According to LAK on r2SCAN geometries, P63mc 4H-SiC with 2.78% Ga occupancy of the Si sublattice (1.3×10²¹ cm⁻³) (periodic array of neutral dopants, site beside 4 C (hexagonal), at the undoped r2SCAN lattice, site symmetry 3m, no spin-orbit coupling) (remark: the same calculation in HSE06 missed its lab check; another form is close in energy, and other methods may prefer it; the mass is rough, as the band is strongly mixed) has an optical m* for p-type carriers of 1.15 m_e and a plasma energy E_p without background dielectric screening of 1.27 eV. At the LAK on r2SCAN geometries level, an O atom (bonded to 1 In, 1 Ga and 2 Zn; 3.64 Å from the defect) at interstitial H (charge -1; as a hydroxyl; nearest metals Ga at 2.4 Å, In at 2.6 Å, In at 2.6 Å, Zn at 3.0 Å and Ga at 3.2 Å) in amorphous InGaZnO4 (cooled at 270 K/ps) (remark: such values missed their lab check; a learned potential made the glass; it may ionize in a larger cell; metals trap two of the electrons, and in HSE06 such forms are almost never as stable as charge +1; includes a lasting rearrangement of the glass) shows a NQCC C_Q for ¹⁷O of 3.45 MHz. According to HSE06 at r2SCAN's lattice, a C(i) center in m-HfO2 (charge +1, C1 symmetry) has a mean C–O distance (defect C to 2 O neighbours) of 1.411 Å. According to optB88-vdW//PBE0-D3(BJ), the gas-phase reaction MoH2(EtCp)2 → MoH(EtCp)2 + H (remark: not checked against measurements) has a reaction enthalpy at 298 K of 289.8 kJ/mol. According to r2SCAN with spin–orbit coupling + a Boltzmann size-effect model, OsSi (Pm-3m) (averaged over orientations, single crystal with fully diffuse surfaces) (remark: not checked against measurements; its bulk resistivity comes from a calculation that missed its lab check) has a resistivity at 295 K for a film thickness of 5 nm of 25.3 μΩ cm, a resistivity at 295 K for a film thickness of 10 nm of 17.0 μΩ cm, a resistivity at 295 K for a film thickness of 20 nm of 12.2 μΩ cm and a resistivity at 295 K for a film thickness of 50 nm of 8.94 μΩ cm. At the a collision-limit estimate on ωB97M(2)//PBE0-D3(BJ) level, the gas-phase reaction ZnCl(NMe2) → Zn(NMe2) + Cl (remark: not checked against measurements) shows a log10 of an upper bound on the high-pressure rate constant in s⁻¹ at 200 °C of -32.4, a log10 of an upper bound on the high-pressure rate constant in s⁻¹ at 300 °C of -23.7 and a log10 of an upper bound on the high-pressure rate constant in s⁻¹ at 400 °C of -17.6. According to LDA on r2SCAN+rVV10 geometries, a t-ZrO2 (101) slab in vacuum (P42/nmc, 6 cation layers) (indexed on a 3.6 × 3.6 × 5.2 Å cell, bare, doped with 1 Al for Zr and 1 interstitial H per 45 Å² cell, dopants in the middle layers) (remark: not checked against measurements; the doped film is only metastable) has an E_sol (from α-Al2O3 and H2O, releasing m-ZrO2) of 1.178 eV per Al and an absolute change in vacuum-level offset upon doping of 0.10 eV. According to transition-state theory on HSE06-D3(BJ)//r2SCAN+rVV10, the reaction CH3O3S* + H2O → MeSO3H + OH* at a full inhibitor layer of methanesulfonic acid (bound by MeSO3H + NH2* → CH3SO3* + NH3; 3.4 per nm²) on amorphous Si3N4 with 4.3 NH2 and 4.3 NH per nm² (1.16 nm² cell, gas at 10 Pa) (remark: r2SCAN+rVV10 missed its lab check on layers' densities and losses; its edge-sharing tetrahedra may be unusually reactive; one patch of a glass that a learned potential made; the loss may only thin the layer; the slab has a lower form) has a log10(net TOF / s⁻¹) at 150 °C, without competing reactions of -14.3, a log10(net TOF / s⁻¹) at 250 °C, without competing reactions of -11.5, a log10(net TOF / s⁻¹) at 350 °C, without competing reactions of -9.5 and a log10(net TOF / s⁻¹) at 450 °C, without competing reactions of -8.1. According to LAK on r2SCAN geometries, a Ga atom (bonded to 4 O; 2.75 Å from the defect) at interstitial H (charge +1; as a hydroxyl; nearest metals Ga at 2.5 Å, In at 2.5 Å, In at 2.6 Å, Ga at 2.7 Å and In at 2.8 Å) in amorphous In-Ga-Zn oxide (In:Ga:Zn = 4:2:3) (remark: such values missed their lab check; a learned potential made the glass) has a ⁷¹Ga quadrupole coupling constant (C_Q) of 11.9 MHz. At the r2SCAN ΔSCF on HSE06 geometries level, an Al atom (bonded to 6 O at 1.85 to 2.10 Å; 6.2 Å into the amorphous Al2O3 from the interface) in a stack of Al2O3/Si(001) interface (remark: atoms' shifts narrowly missed their lab check; one small model of the interface; the frozen core made Al's shifts 12% off in test molecules) shows an Al 2p CLS vs. mean BE inside a-Al2O3 of -0.24 eV. According to rev-vdW-DF2, GaEt3 adsorbed on bare Pt(111) (coverage 0.94 per nm², reacted: split into GaC2H5 (on Pt) and 2 × C2H5 (on Pt), 2 Ga-C bonds opened) (remark: the same calculation in r2SCAN+rVV10 missed its lab check; other products may be lower) has a reactive adsorption energy from the gas (negative if exothermic) of -3.98 eV. According to ωB97X-D3(BJ), the gas-phase reaction HfI4 + Si(NH2)4 → Hf(NH2)I3 + SiI(NH2)3 (second reactant: a molecular model of an amino group; surface modeled: silicon nitride) has a new Hf–N bond length in the first product of 1.99 Å, a first-product Mayer bond order for the newly created Hf–N bond of 1.26 and a charge on Hf in the first product from Hirshfeld population analysis of 0.51 e. At the r2SCAN meta-GGA level, an O atom (bonded to 3 In and 1 Zn; 2.80 Å from the defect) at an O vacancy holding two H (charge 0; as two H on metals; the missing O was bonded to 4 In; nearest metals In at 2.3 Å, In at 2.6 Å, In at 2.6 Å, In at 2.8 Å and Zn at 3.0 Å) in amorphous In-Zn oxide (In:Zn = 1:2) (remark: such values missed their lab check; a learned potential made the glass) shows a NQCC C_Q for ¹⁷O of 2.35 MHz and an electric-field-gradient (EFG) asymmetry η of 0.44. At the transition-state theory on HSE06-D3(BJ)//r2SCAN+rVV10 level, the reaction O-H* + Ru(tmm)(CO)3 → O-Ru(CO)3(tmm·H)* (Ru(tmm)(CO)3 = tricarbonyl(trimethylenemethane)ruthenium) at a full inhibitor layer of aniline (bound by aniline → C6H6N* + H*; 1.4 per nm²) on dried amorphous SiO2 with 1.4 × 10¹⁴ free OH/cm² and strained, exposed surface Si (1.45 nm² cell, gas at 10 Pa) (remark: not checked against measurements; a higher saddle may lie on the way; an unconfirmed saddle; one patch of a glass that a learned potential made; the slab has a lower form; with estimated vibrations) shows an activation energy of the reaction from the adsorbed state, from the local Arrhenius slope at 250 °C of 1.24 eV, a log10 of the surface reaction rate constant relative to the adsorbed state, k in s⁻¹, T = 250 °C of 0.5, a log10 k_r (reverse reaction, k_r in s⁻¹) at 250 °C of 2.5 and a log10(forward TOF / s⁻¹) at 250 °C, without the back reaction of -6.9. According to r2SCAN with HSE06 band edges, interstitial Mn in anatase TiO2 (I41/amd) (in the growth that favours it most, with chemical potentials relative to the elements of -0.32 eV for Mn) (remark: a lower state may be missing; not checked against measurements) has a formation energy in the +4 charge state with the Fermi level at the valence band maximum of -10.86 eV, a formation energy in the +3 charge state with the Fermi level at the valence band maximum of -9.23 eV, a formation energy in the +2 charge state with the Fermi level at the valence band maximum of -5.81 eV and a formation energy with the Fermi level at midgap of -3.78 eV. At the rev-vdW-DF2 with spin-orbit coupling level, a bilayer van der Waals heterostructure of SnS2 on GaS in the antiparallel AbbA BaC configuration (sites lettered from the bottom, anions in capitals, strained to a common lattice) (remark: not checked against measurements) shows a VBM relative to the vacuum level above (at 0.24 of the way from Γ to K) of -6.346 eV, a fraction of the VBM state localized on layer 1 from the bottom of 90 %, a fraction of the VBM state localized on layer 2 from the bottom of 10 %, a conduction band minimum at M relative to the top vacuum level of -5.429 eV, a share of the CBM partial charge density in layer 1 from the bottom of 3 % and a share of the CBM partial charge density in layer 2 from the bottom of 97 %.